DFT results

We ran MACE-MPA-0 (machine-learned potential) on copper aluminum gallium oxide (Cu2AlGaO4) in P-3m1 (remark: without LO-TO splitting) and found that its top optical phonon is 724 cm-1. We ran AM05 on niobium molybdenum nitride (NbMoN2) in P-3m1 and found that its density of states within about 0.2 eV of the Fermi level is 0.380 states/eV per atom and its mean Fermi velocity is 6.171 10⁵ m/s. We ran GGA-PBE on a two-dimensional structure of Ga6Te3SeS2 (remark: doubtful) and found that its ionization energy is 5.3 eV. When lanthanum iron scandium oxide (La2FeScO6) in R-3 (+1.5% [0001] uniaxial strain) is calculated with PET-OMat-S (machine-learned potential), the volume is 13 Å³/atom. When ordered Sc0.5In0.5N in R-3m is calculated with SCAN (remark: doubtful: it includes the strain energy of another functional's geometry), the energy of formation is -1.0 eV/atom. We ran GGA-PBE on intermetallic Ag2CuSn in Pmm2 (ε_biax = +2% in the (001) plane) and found that its energy relative to the unstrained cell is 4.487 meV/atom and its mean in-plane stress, positive in tension is 1.999 GPa. We ran MS2 on ordered Ta0.5Nb0.5N in P-6m2 (12 GPa) and found that its mean Fermi velocity is 4.822 10⁵ m/s. When strontium lead titanium oxide (SrPbTi2O6) in Fm-3m is calculated with HSE06 hybrid DFT, the computed band gap is 3.2 eV. Measurements on Pb0.5Sr0.5TiO3 (alloy) find an optical gap of 3.55 eV (film). We ran MEAM (force field) on aluminum nitride in P6_3/mmc and found that its energy relative to the wurtzite structure is 222.7 meV/atom. When ordered Ga0.75Al0.25N in P3m1 (+0.8% [0001] uniaxial strain) is calculated with GGA-PBEsol, the mean transverse strain is -0.151 %. We ran r2SCAN meta-GGA on ordered Sn0.25Si0.75O2 in C2/m (ε_biax = -1% in the (010) plane) and found that its volume is 9 Å³/atom. We ran PBEsol+D3(BJ) on InHF2 in P4/mmm (ε_biax = -0.8% in the (001) plane) and found that its mean electron mass is 0.29 m_e.